[HSE06] Ca₂PdZn₂ in Immm, No. 71: density of states N(E) averaged over approximately EF ± 0.2 eV = 0.460 states/eV per atom
[rVV10] Cr3HfCN3 in P4/mmm: E_f = -0.5 eV per atom
[HSE06] TlCu₃Se₂ in C2/m, No. 12, +3% (001) biaxial strain: longest Se–neighbour distance in the first coordination sphere = 2.838 angstrom, strain perpendicular to the (001) plane = -3.737 %
[PBEsol] CoPd2Ni6 in C2/m: mean bond length between the Co site and its 12 nearest neighbours = 2.526 angstrom
[r2SCAN] BaEuIrZn₆ in P3m1, No. 156, constrained to the BaCaIrZn₆ lattice: total magnetic moment per atom = 0.8 μB per atom
[LDA] AlN in F4̄3m, No. 216: CBM effective mass = 0.37 m_e
[PBEsol] InB₃N₂P₂, two-dimensional (2D) nanosheet (remark: doubtful): conduction band minimum below the vacuum level = 4.1 eV
[HSE12s] CaZn₂Bi₂ in P3̄m1, No. 164: density of states N(E) averaged over approximately EF ± 0.2 eV = 0.024 states/eV per atom